| formula | case | method | remark | Mo 3d5/2 binding energy (referenced to the Fermi level, calibrated to one measured line) [eV] | binding energy offset of the molybdenum 3d5/2 photoemission peak from the substrate's own peak [eV] |
|---|---|---|---|---|---|
| pristine Mo(110) | surface Mo atom (bonded to 10 Mo, and to C of the adsorbate; level with the adsorbate-free surface's top heavy atom; one of 2 alike) beside intact adsorbed NiCp2, adsorbate coverage of 0.89 per nm² | RPBE ΔSCF on r²SCAN+rVV10 geometries | its lab check passed, but had no case like this; partly dissociated, with a bond stretched by over 18%; at best metastable, as a reacted form is lower | 227.71 | -0.19 |